First-principles data

## bilayer of SnSSe (S-Sn-Se from the bottom) on SnSSe (Se-Sn-S from the bottom) sliding from AcB CbA to AcB AcB stacking, sites lettered from the bottom, anions in capitals
DFT-LDA results
remark: not checked against measurements
lattice constant (fixed at the lone layer's): 3.696 Å
sliding barrier (out of AcB AcB stacking): 44.96 meV per unit cell
sliding barrier per area (out of AcB AcB stacking): 3.800 meV/Å²
sliding barrier (out of AcB CbA stacking): 7.40 meV per unit cell
peak interlayer shear stress (out of AcB AcB stacking): 732 MPa

## antiparallel bilayer of GaSe-type AlS sliding from AbbA BaaB to AbbA CbbC stacking, sites lettered from the bottom, anions in capitals
optB86b-vdW results
remark: not checked against measurements
lattice constant (fixed at the lone layer's): 3.561 Å
peak interlayer shear stress (out of AbbA BaaB stacking): 265 MPa

## a bilayer of HfSSe (Se-Hf-S from the bottom) on GaSe sliding from AbbA BcA to AbbA CaB stacking, sites lettered from the bottom, anions in capitals, strained to a common lattice
DFT-LDA results
remark: not checked against measurements
lattice constant: 3.663 Å
change in the electrostatic potential step (vacuum above minus below): 138.4 mV
switchable 2D polarization (half the magnitude of the change in the vertical dipole per area): 0.613 pC/m
sliding barrier (out of AbbA BcA stacking): 24.17 meV per unit cell
sliding barrier per area (out of AbbA BcA stacking): 2.080 meV/Å²
sliding barrier (out of AbbA CaB stacking): 6.10 meV per unit cell

## parallel MoSi2N4 bilayer with the top layer sliding from AbBcBbA BcCaCcB to AbBcBbA CaAbAaC stacking, under a vertical pressure of 8 GPa, sites lettered from the bottom, anions in capitals
r²SCAN+rVV10 results
remark: not checked against measurements
lattice constant (fixed at the lone layer's): 2.891 Å
change in the electrostatic potential step (vacuum above minus below): -662.6 mV
switchable 2D polarization (half the magnitude of the change in the vertical dipole per area): 2.934 pC/m
sliding barrier: 38.20 meV per unit cell
sliding barrier per area: 5.278 meV/Å²
peak interlayer shear stress: 1577 MPa

## AgSbP2S6 monolayer isostructural with monolayer CuInP2S6, relaxed from a polar start
DFT-LDA results
remark: not checked against measurements; another form is lower than the polar one
lattice constant: 6.189 Å
thickness between its outer atomic planes: 3.34 Å
out-of-plane 2D polarization (positive upward): 1.38 pC/m
electrostatic potential step (vacuum above minus below): 0.156 V

## a bilayer of α-In2Se3-type In2S3 (fourfold side up) on α-In2Se3-type In2S3 (fourfold side down) sliding from AbBcA BaCcB to AbBcA CbAaC stacking, under a vertical pressure of 1 GPa, sites lettered from the bottom, anions in capitals
rev-vdW-DF2 results
remark: not checked against measurements; a layer's own planes slip at some shifts, so it may keep its form only by symmetry
lattice constant (fixed at the lone layer's): 3.891 Å
change in the electrostatic potential step (vacuum above minus below): -31.1 mV
switchable 2D polarization (half the magnitude of the change in the vertical dipole per area): 0.138 pC/m
peak interlayer shear stress: 601 MPa

## a bilayer of MoSSe (Se-Mo-S from the bottom) on MoSSe (S-Mo-Se from the bottom) sliding from AbA BcB to AbA CaC stacking, under a vertical pressure of 4 GPa, sites lettered from the bottom, anions in capitals
DFT-LDA results
remark: not checked against measurements
lattice constant (fixed at the lone layer's): 3.182 Å
change in the electrostatic potential step (vacuum above minus below): 186.7 mV
switchable 2D polarization (half the magnitude of the change in the vertical dipole per area): 0.826 pC/m
sliding barrier: 45.27 meV per unit cell
sliding barrier per area: 5.165 meV/Å²
peak interlayer shear stress: 1417 MPa

## α-In2Se3-type Al2O3 monolayer, relaxed from a polar start, fourfold metal below and sixfold above
DFT-LDA results
remark: not checked against measurements; another form is lower than the polar one
lattice constant: 2.906 Å
thickness between its outer atomic planes: 4.22 Å
height of the middle anion above the metals' mean: 0.212 Å
out-of-plane 2D polarization (positive upward): -35.51 pC/m
electrostatic potential step (vacuum above minus below): -4.011 V

## CuInP2Se6 monolayer isostructural with monolayer CuInP2S6, at +1% biaxial strain, relaxed from a polar start, dipole pointing up
DFT-LDA results
remark: not checked against measurements
lattice constant: 6.366 Å
thickness between its outer atomic planes: 3.43 Å
out-of-plane 2D polarization (positive upward): 2.73 pC/m
electrostatic potential step (vacuum above minus below): 0.308 V
mean in-plane 2D stress (positive if tensile): 0.89 N/m

## bilayer of GaSe-type In2SSe (S-In-In-Se from the bottom) on GaSe-type In2SSe (Se-In-In-S from the bottom) sliding from AbbA BaaB to AbbA CbbC stacking, sites lettered from the bottom, anions in capitals
DFT-LDA results
remark: not checked against measurements
lattice constant (fixed at the lone layer's): 3.877 Å
sliding barrier (out of AbbA CbbC stacking): 25.71 meV per unit cell
sliding barrier per area (out of AbbA CbbC stacking): 1.975 meV/Å²
sliding barrier (out of AbbA BaaB stacking): 21.71 meV per unit cell
peak interlayer shear stress (out of AbbA CbbC stacking): 486 MPa

## a 5-layer stack of H-MoTe2 in AbA CaC AbA BcB CaC stacking, sites lettered from the bottom, anions in capitals
optB86b-vdW results
remark: not checked against measurements
lattice constant (fixed at the lone layer's): 3.518 Å
electrostatic potential step (vacuum above minus below): -114.7 mV
out-of-plane 2D polarization (positive upward): -1.016 pC/m

## 0°-aligned (parallel) bilayer of GeI2 on its sliding path from AbC–AbC to AbC–BcA stacking, sites lettered from the bottom, anions in capitals
rev-vdW-DF2 results
remark: not checked against measurements
lattice constant (fixed at the lone layer's): 4.231 Å

## monolayer AlInTe3 in the α-In2Se3 structure with atomic sequence Te–Al–Te–In–Te from bottom to top, relaxed from a polar start, fourfold metal below and sixfold above
DFT (PBEsol) results
remark: not checked against measurements; another form is lower than the polar one
lattice constant: 4.209 Å
thickness between its outer atomic planes: 7.06 Å
height of the middle anion above the metals' mean: 0.357 Å
out-of-plane 2D polarization (positive upward): -8.92 pC/m
electrostatic potential step (vacuum above minus below): -1.007 V

## HfSSe over SnS2 (Se, Hf and S planes from the bottom up) under AbC AbC-to-AbC BcA sliding, sites lettered from the bottom, anions in capitals, strained to a common lattice
rev-vdW-DF2 results
remark: not checked against measurements
lattice constant: 3.675 Å
change in the electrostatic potential step (vacuum above minus below): 33.4 mV
switchable 2D polarization (half the magnitude of the change in the vertical dipole per area): 0.148 pC/m

## PtSSe over PtS2 (S, Pt and Se planes from the bottom up) under AbC AbC-to-AbC BcA sliding, sites lettered from the bottom, anions in capitals, strained to a common lattice
r²SCAN+rVV10 results
remark: not checked against measurements
lattice constant: 3.565 Å
biaxial strain of the PtS2 layer: 1.06 %
biaxial strain of the PtSSe (S-Pt-Se from the bottom) layer: -1.16 %
magnitude of the electrostatic potential step across a lone PtSSe layer on this lattice: 0.736 V
change in the electrostatic potential step (vacuum above minus below): 14.7 mV
switchable 2D polarization (half the magnitude of the change in the vertical dipole per area): 0.065 pC/m

## an antiparallel bilayer of GaSe-type AlSe on GaSe sliding from AbbA BaaB to AbbA CbbC stacking, sites lettered from the bottom, anions in capitals, strained to a common lattice
DFT-LDA results
remark: not checked against measurements
lattice constant: 3.701 Å
change in the electrostatic potential step (vacuum above minus below): 28.0 mV
switchable 2D polarization (half the magnitude of the change in the vertical dipole per area): 0.124 pC/m
sliding barrier (out of AbbA BaaB stacking): 13.91 meV per unit cell
sliding barrier per area (out of AbbA BaaB stacking): 1.173 meV/Å²
sliding barrier (out of AbbA CbbC stacking): 11.37 meV per unit cell